Computed values

Crystal, System, Method, Remark, Result
mono-F-terminated Si(100)-(2×1) (one F bonded to each dimer atom), "etch step (*Si)SiF3 → *SiF + SiF2(g) (SiF2 leaving; once the site has reacted with 2 F2; Ge in place of one of the site's Si neighbours), periodic surface cell, 1.18 nm² in area", transition-state theory on RPBE//r2SCAN+rVV10, r2SCAN+rVV10 missed its lab check on barriers; the products lie above the transition state, log10 of the rate coefficient for barrier crossing in s⁻¹ at 25 °C -19.5; log10 of the rate coefficient for barrier crossing in s⁻¹ at 250 °C -5.5; log10 of the rate coefficient for barrier crossing in s⁻¹ at 600 °C 2.0
α-cristobalite SiO2(101) slab terminated by 4.9 single Si–OH groups per nm² of surface, "etch step (*O)3Si(CH3) + HF(g) + H2O(g) → (*O)2SiF(CH3) + *OH + H2O(g) (HF breaking the Si-O back bond, with H2O as the proton's relay), simulation box with 1.63 nm² in-plane area", transition-state theory on RPBE//r2SCAN+rVV10, r2SCAN+rVV10 missed its lab check on barriers; the products lie above the transition state, "log10 k (k in s⁻¹, reaction from the adsorbed state, 25 °C) -21.3; log10 k (k in s⁻¹, reaction from the adsorbed state, 250 °C) -6.8; log10 k (k in s⁻¹, reaction from the adsorbed state, 600 °C) 1.0"
"(001)-(2×1) surface of Ge, clean away from the reaction site", "reaction CH3* + H* → CH4(g) (recombinative desorption) at the two atoms of one dimer (Ge-CH3 and Ge-H), slab model with a 2.56 nm² lateral cell", transition-state theory on RPBE//r2SCAN+rVV10, r2SCAN+rVV10 missed its lab check on barriers, "log10 of the rate coefficient for crossing the barrier, in s⁻¹, at 300 °C -6.1; log10 of the rate coefficient for crossing the barrier, in s⁻¹, at 400 °C -3.2; log10 of the rate coefficient for crossing the barrier, in s⁻¹, at 500 °C -1.0"
otherwise clean Si(001)-(2×1) with a Ge top layer, "reaction SiHCl2* → SiCl2* + H* (decomposition of an adsorbed fragment; the group's H moves to a surface Ge atom that is two bonds from its site, and its Si atom bonds to a surface Ge atom that is three or more bonds from its site) at the two atoms of one dimer (Ge-SiHCl2 and Ge-H), slab model with a 2.36 nm² lateral cell", transition-state theory on r2SCAN+rVV10, this method missed its lab check on barriers; a bare dimer is flat rather than buckled in some state; a lower path may exist; a spin crossing wasn't calculated; its electronic state is in doubt, "log10 of the rate coefficient for crossing the barrier, in s⁻¹, at 400 °C 0.7; log10 of the rate coefficient for crossing the barrier, in s⁻¹, at 600 °C 3.5; log10 of the rate coefficient for crossing the barrier, in s⁻¹, at 800 °C 5.2; log10 of the rate coefficient for crossing the barrier, in s⁻¹, at 1000 °C 6.4"
"hydroxylated hexagonal La2O3(0001), with 10.0 OH per nm²", "reaction O-H* + O-HfCl3* → (O)2HfCl2* + HCl (later ligand exchange; following O-H* + HfCl4 → O-HfCl3* + HCl; the grafted Hf is bonded to one O and two OH of the surface), 1.20 nm² cell", transition-state theory on HSE06-D3(BJ)//r2SCAN+rVV10, r2SCAN+rVV10 missed its lab check on barriers; a lower path may exist; the products lie above the transition state; the saddle may be that of another motion, "log10 of the rate coefficient for crossing the barrier, in s⁻¹, at 100 °C -9.0; log10 of the rate coefficient for crossing the barrier, in s⁻¹, at 200 °C -4.1; log10 of the rate coefficient for crossing the barrier, in s⁻¹, at 300 °C -0.9; log10 of the rate coefficient for crossing the barrier, in s⁻¹, at 400 °C 1.3"
clean GaAs(001)-β2(2×4), "reaction Ga(C2H5)3(g) → Ga(C2H5)2* + C2H5* (dissociative adsorption) at the two atoms of one dimer (bare As and bare As), the dimer is a top one, 2.55 nm² cell", transition-state theory on rev-vdW-DF2//r2SCAN+rVV10, r2SCAN+rVV10 missed its lab check on barriers, "log10 of the surface reaction rate constant in s⁻¹, starting from the adsorbed state, at 400 °C 4.3; log10 of the surface reaction rate constant in s⁻¹, starting from the adsorbed state, at 550 °C 5.8; log10 of the surface reaction rate constant in s⁻¹, starting from the adsorbed state, at 700 °C 6.9"
bare wurtzite ZnO(10-10), "etch step *OH + *OH → *O + H2O(g) (H2O forming from OH and a neighbouring OH; once the site has reacted with 2 HCl), 1.34 nm² cell", transition-state theory on rev-vdW-DF2//r2SCAN+rVV10, not checked against measurements; the initial surface may have a lower form; the products lie above the transition state, log10 of the rate coefficient for barrier crossing in s⁻¹ at 25 °C -14.8; log10 of the rate coefficient for barrier crossing in s⁻¹ at 250 °C -2.7; log10 of the rate coefficient for barrier crossing in s⁻¹ at 600 °C 3.7
Ru(0001) with 1.0 F per nm² on its terrace, "etch step *RuO + *F → RuOF(g) (the Ru is an adatom, and takes F from the terrace), 1.01 nm² cell", transition-state theory on r2SCAN+rVV10, not checked against measurements; a higher saddle may lie on the way; the products lie above the transition state; the saddle may be that of another motion, log10 of the rate coefficient for barrier crossing in s⁻¹ at 25 °C 6.3; log10 of the rate coefficient for barrier crossing in s⁻¹ at 250 °C 9.2; log10 of the rate coefficient for barrier crossing in s⁻¹ at 600 °C 10.8
"NH2/NH-terminated β-Si3N4(0001) (6.0 NH2 nm⁻², 6.0 NH nm⁻²)", "reaction N-Ti(NMe2)3* + NH3 → N-Ti(NH2)(NMe2)2* + HNMe2 (co-reactant's ligand exchange; following N-H* + Ti(NMe2)4 → N-Ti(NMe2)3* + HNMe2; the grafted Ti is bonded to one NH of the surface), slab model with a 1.50 nm² lateral cell", transition-state theory on rev-vdW-DF2//r2SCAN+rVV10, r2SCAN+rVV10 missed its lab check on barriers, "log10 of the surface reaction rate constant in s⁻¹, starting from the adsorbed state, at 300 °C 7.5; log10 of the surface reaction rate constant in s⁻¹, starting from the adsorbed state, at 400 °C 8.4"
otherwise pristine Si(001)-2×1 surface except for one C atom located just underneath the site, "reaction SiH2Cl* → SiHCl* + H* (decomposition of an adsorbed fragment; the group's H moves to a surface Si atom that is three or more bonds from its site, and its Si atom bonds to a surface Si atom that is two bonds from its site) at the two atoms of one dimer (Si-SiH2Cl and Si-Cl), slab model with a 2.36 nm² lateral cell", transition-state theory on HSE06-D3(BJ)//r2SCAN+rVV10, r2SCAN+rVV10 missed its lab check on barriers, "log10 of the rate coefficient for crossing the barrier, in s⁻¹, at 400 °C 5.0; log10 of the rate coefficient for crossing the barrier, in s⁻¹, at 600 °C 6.8; log10 of the rate coefficient for crossing the barrier, in s⁻¹, at 800 °C 7.9; log10 of the rate coefficient for crossing the barrier, in s⁻¹, at 1000 °C 8.7"
clean GaN (10-10) facet, "reaction NH3(g) → NH2* + H* (dissociative adsorption; NH2 goes to the Al atom and H to the N atom) at two bonded surface atoms (bare Al and bare N), slab model with a 1.32 nm² lateral cell", transition-state theory on HSE06-D3(BJ)//r2SCAN+rVV10, r2SCAN+rVV10 missed its lab check on barriers, "log10 of the surface reaction rate constant in s⁻¹, starting from the adsorbed state, at 700 °C 9.8; log10 of the surface reaction rate constant in s⁻¹, starting from the adsorbed state, at 900 °C 10.4; log10 of the surface reaction rate constant in s⁻¹, starting from the adsorbed state, at 1100 °C 10.9"
clean surface of amorphous HfO2, "etch step *OH + *OH → *O + H2O(g) (H2O forming from OH and a neighbouring OH; once the site has reacted with 2 HF), periodic surface cell, 1.19 nm² in area", transition-state theory on HSE06-D3(BJ)//r2SCAN+rVV10, not checked against measurements; one patch of a glass that a learned potential made; the initial surface may have a lower form; the products lie above the transition state, log10 of the rate coefficient for barrier crossing in s⁻¹ at 25 °C -14.0; log10 of the rate coefficient for barrier crossing in s⁻¹ at 250 °C -2.3; log10 of the rate coefficient for barrier crossing in s⁻¹ at 600 °C 4.0
"hydroxylated β-Ga2O3(010) surface (5.8 terminal OH nm⁻², 5.8 bridging OH nm⁻²)", "reaction O-GaEt2* + H2O → O-GaEt(OH)* + C2H6 (co-reactant's ligand exchange; following O-H* + GaEt3 → O-GaEt2* + C2H6; the grafted Ga is bonded to one O and one OH of the surface), slab model with a 1.37 nm² lateral cell", transition-state theory on HSE06-D3(BJ)//r2SCAN+rVV10, r2SCAN+rVV10 missed its lab check on barriers; a higher saddle may lie on the way; a lower path may exist; the barrier may be largely the molecule's release from another site, "log10 of the surface reaction rate constant in s⁻¹, starting from the adsorbed state, at 300 °C 1.0; log10 of the surface reaction rate constant in s⁻¹, starting from the adsorbed state, at 400 °C 2.7"
F-covered Cu(111) (1.1 F atoms per nm² on the terrace), "etch step *CuF + *F → CuF2(g) (the Cu is an adatom, and takes F from the terrace), periodic surface cell, 0.88 nm² in area", transition-state theory on r2SCAN+rVV10, not checked against measurements; a higher saddle may lie on the way; the products lie above the transition state, log10 of the rate coefficient for barrier crossing in s⁻¹ at 25 °C 8.5; log10 of the rate coefficient for barrier crossing in s⁻¹ at 250 °C 10.4; log10 of the rate coefficient for barrier crossing in s⁻¹ at 600 °C 11.4
otherwise clean Si(001) 2×1 surface with one P atom in the nearest equivalent outermost-layer site not bonded to the site, "reaction SiH2Cl* → SiHCl* + H* (decomposition of an adsorbed fragment; the group's H moves to a surface Si atom that is three or more bonds from its site, and its Si atom bonds to a surface Si atom that is two bonds from its site) at the two atoms of one dimer (Si-SiH2Cl and Si-Cl), slab model with a 2.36 nm² lateral cell", transition-state theory on HSE06-D3(BJ)//r2SCAN+rVV10, r2SCAN+rVV10 missed its lab check on barriers; a bare dimer is flat rather than buckled in some state; a lower path may exist; its electronic state is in doubt, "log10 of the rate coefficient for crossing the barrier, in s⁻¹, at 400 °C 5.5; log10 of the rate coefficient for crossing the barrier, in s⁻¹, at 600 °C 7.2; log10 of the rate coefficient for crossing the barrier, in s⁻¹, at 800 °C 8.2; log10 of the rate coefficient for crossing the barrier, in s⁻¹, at 1000 °C 9.0"
hydroxylated α-Al2O3(0001) surface (15.3 bridging OH nm⁻²), "reaction O-H* + Zr(NEtMe)4 → O-Zr(NEtMe)3* + HNEtMe (first ligand exchange), slab model with a 1.37 nm² lateral cell", transition-state theory on ωB97M-V//r2SCAN+rVV10, r2SCAN+rVV10 missed its lab check on barriers, "log10 of the surface reaction rate constant in s⁻¹, starting from the adsorbed state, at 100 °C 6.7; log10 of the surface reaction rate constant in s⁻¹, starting from the adsorbed state, at 200 °C 8.0; log10 of the surface reaction rate constant in s⁻¹, starting from the adsorbed state, at 300 °C 8.7; log10 of the surface reaction rate constant in s⁻¹, starting from the adsorbed state, at 400 °C 9.3"
amorphous-phase HfF4, "ligand transfer F* + Hacac → acac* + HF, which hands acac to a top Hf atom (originally bonded to 6 F), periodic surface cell, 1.39 nm² in area", transition-state theory on r2SCAN+rVV10, this method missed its lab check on barriers; a higher saddle may lie on the way; one site of one small amorphous model; the products lie above the transition state, "log10 of the surface reaction rate constant in s⁻¹ at 150 °C, from the adsorbed state 4.5; log10 of the surface reaction rate constant in s⁻¹ at 250 °C, from the adsorbed state 6.0; log10 of the surface reaction rate constant in s⁻¹ at 350 °C, from the adsorbed state 7.0"
AlN(10-10) with adsorbed NH2 (one per top Al) and H (one per top N), "reaction N-AlEt2* + NH3 → N-AlEt(NH2)* + C2H6 (co-reactant's ligand exchange; following N-H* + AlEt3 → N-AlEt2* + C2H6; the grafted Al is bonded to one N and one NH2 of the surface), slab model with a 0.93 nm² lateral cell", transition-state theory on ωB97M-V//r2SCAN+rVV10, r2SCAN+rVV10 missed its lab check on barriers; a higher saddle may lie on the way, "log10 of the surface reaction rate constant in s⁻¹, starting from the adsorbed state, at 300 °C -1.0; log10 of the surface reaction rate constant in s⁻¹, starting from the adsorbed state, at 400 °C 0.9"
"clean germanium-terminated silicon (001) surface, 2×1", "reaction Sn (adatom) + Ge (top layer) → Sn (top layer) + Ge (adatom) (an adatom's exchange into the top layer), slab model with a 2.36 nm² lateral cell", transition-state theory on rev-vdW-DF2//r2SCAN+rVV10, not checked against measurements; a spin crossing wasn't calculated; its electronic state is in doubt, "log10 of the rate coefficient for crossing the barrier, in s⁻¹, at 400 °C 5.6; log10 of the rate coefficient for crossing the barrier, in s⁻¹, at 600 °C 7.3; log10 of the rate coefficient for crossing the barrier, in s⁻¹, at 800 °C 8.3; log10 of the rate coefficient for crossing the barrier, in s⁻¹, at 1000 °C 9.0"